First-principles data

W_Ga point defect close to the interface of amorphous Al2O3 on amorphous InGa3Zn2O8 (depth in a-InGa3Zn2O8 = 0.6 Å, relative to interface 1) was studied in HISS (remark: one site in one model; one charge is only metastable; includes a wider rearrangement of the stack; an unsure charge correction), where its transition level above valence band of amorphous InGa3Zn2O8 (+3/+2) equals 5.91 eV and its transition level above valence band of amorphous InGa3Zn2O8 (+3/+1) equals 4.89 eV.

Within HISS, near-interfacial O_i defect in an a-HfO2/a-InGa3Zn2O8 stack (0.2 Å from interface 1 inside amorphous InGa3Zn2O8, coordinated by 1 Hf + 1 O + 1 Zn in the 0 charge state and by 1 Hf + 1 In + 1 Zn in the -2 state) (remark: one site in one model; a metastable level in HSE06; includes a wider rearrangement of the stack; the defect moves or rebonds away from this site; not converged with the cell's size; its depth differs with its charge; the same calculation in HSE06 missed its lab check) is found to have a transition level above valence band of amorphous InGa3Zn2O8 (-1/-2) of 2.43 eV.